a single Fe adatom on Os(0001) by DFT (PBEsol) (remark: the same calculation in r2SCAN+rVV10 missed its lab check on barriers) => hopping barrier along the easiest diffusion direction 0.346 eV
a single Ni adatom on Rh(100) by DFT (PBEsol) (remark: the same calculation in r2SCAN+rVV10 missed its lab check on barriers) => hopping barrier along the easiest diffusion direction 0.835 eV, exchange-mechanism migration barrier of the adatom at the surface 1.358 eV
a single Ru adatom on Ni(111) under 1.5% of biaxial compression by RPBE (remark: not checked against measurements) => hopping barrier along the easiest diffusion direction 0.060 eV
single F atom adsorbed on V(110) by RPBE (remark: the same calculation in r2SCAN+rVV10 missed its lab check on barriers; the program warned about an electronic state; the slab's magnetism may be an artefact) => hopping barrier along the easiest diffusion direction 0.139 eV
lone Co adatom on the Ag-alloyed Ru(0001) surface, with Ag in 25% of top-layer sites by r2SCAN+rVV10 (remark: not checked against measurements; the slab's magnetism may be an artefact; the added element's arrangement is assumed) => hopping barrier along the easiest diffusion direction 0.750 eV
H adatom on single-layer 1T-PtSe2 by DFT (PBEsol) (remark: the same calculation in r2SCAN+rVV10 missed its lab check on barriers) => hopping barrier along the easiest diffusion direction 0.589 eV
lone W adatom on the Ti-alloyed Al(111) surface, with Ti in 25% of top-layer sites by DFT (PBEsol) (remark: not checked against measurements; a lower route may have been missed; the added element's arrangement is assumed) => hopping barrier along the easiest diffusion direction 1.040 eV
isolated Co atom adsorbed on Cu(111) covered by two pseudomorphic Zn overlayers by r2SCAN+rVV10 (remark: not checked against measurements; the added element's arrangement is assumed) => hopping barrier along the easiest diffusion direction 0.038 eV
Sn adatom on single-layer 1T-SnS2 by HSE06//r2SCAN+rVV10 (remark: the same calculation in r2SCAN+rVV10 missed its lab check on barriers; the program warned about an electronic state; may depend on the cell and k-mesh) => hopping barrier along the easiest diffusion direction 0.243 eV
isolated Au adatom on monolayer WS2 under 1.5% biaxial tensile strain by r2SCAN+rVV10 (remark: this method missed its lab check on barriers) => hopping barrier along the easiest diffusion direction 0.101 eV
single Si atom adsorbed on Pd(100) by DFT (PBEsol) (remark: the same calculation in r2SCAN+rVV10 missed its lab check on barriers) => hopping barrier along the easiest diffusion direction 1.739 eV, exchange-mechanism migration barrier of the adatom at the surface 0.583 eV
single copper adatom on one pseudomorphic layer of Cu on Pt(111) by r2SCAN+rVV10 (remark: not checked against measurements; the program warned about an electronic state; the added element's arrangement is assumed) => hopping barrier along the easiest diffusion direction 0.053 eV, exchange-mechanism migration barrier of the adatom at the surface 0.232 eV
single Nb atom adsorbed on Fe(100) by RPBE (remark: the same calculation in r2SCAN+rVV10 missed its lab check on barriers; functionals disagree on its spin) => hopping barrier along the easiest diffusion direction 0.347 eV, exchange-mechanism migration barrier of the adatom at the surface 0.717 eV
P adatom on single-layer 1T-HfS2 by DFT (PBEsol) (remark: the same calculation in r2SCAN+rVV10 missed its lab check on barriers) => hopping barrier along the easiest diffusion direction 0.161 eV
a single Re adatom on Ag(111) by r2SCAN+rVV10 (remark: this method missed its lab check on barriers) => hopping barrier along the easiest diffusion direction 0.050 eV
single F adatom on uncoated InAs(110) by r2SCAN+rVV10 (remark: this method missed its lab check on barriers) => hopping barrier along the easiest diffusion direction 0.315 eV
O adatom on clean wz-ZnO(10-10), single-adatom limit by r2SCAN+rVV10 (remark: this method missed its lab check on barriers; the search for paths was incomplete; assumes that the spin changes freely along the path) => hopping barrier along the easiest diffusion direction 0.693 eV, activation energy for surface diffusion by hopping, second-lowest-barrier direction 0.705 eV
single In atom adsorbed on W(100) by RPBE (remark: the same calculation in r2SCAN+rVV10 missed its lab check on barriers) => hopping barrier along the easiest diffusion direction 0.606 eV, activation energy for surface diffusion by hopping, second-lowest-barrier direction 0.886 eV, exchange-mechanism migration barrier of the adatom at the surface 1.501 eV
adsorbed Ga monomer on TiN(111) with a full NH overlayer that continues the N sublattice by rev-vdW-DF2 (remark: the same calculation in r2SCAN+rVV10 missed its lab check on barriers; an idealized termination) => hopping barrier along the easiest diffusion direction 0.335 eV
single S atom adsorbed on Ta(110) by r2SCAN+rVV10 (remark: this method missed its lab check on barriers) => hopping barrier along the easiest diffusion direction 0.715 eV
a single Cl adatom on Au(100) by DFT (PBEsol) (remark: the same calculation in r2SCAN+rVV10 missed its lab check on barriers) => hopping barrier along the easiest diffusion direction 0.147 eV
a single Na adatom on monolayer MoTe2 by r2SCAN+rVV10 (remark: this method missed its lab check on barriers) => hopping barrier along the easiest diffusion direction 0.051 eV
individual germanium atom on otherwise adsorbate-free W2N(001) with a tetragonal β-Mo2N-type lattice by rev-vdW-DF2 (remark: the same calculation in r2SCAN+rVV10 missed its lab check on barriers; the surface is metastable, as it has a lower form) => hopping barrier along the easiest diffusion direction 1.398 eV
single Ge adatom on Ge(100)-(2×1), with one H on each dimer atom by rev-vdW-DF2 (remark: the same calculation in r2SCAN+rVV10 missed its lab check on barriers) => hopping barrier along the easiest diffusion direction 1.020 eV, activation energy for surface diffusion by hopping, second-lowest-barrier direction 1.306 eV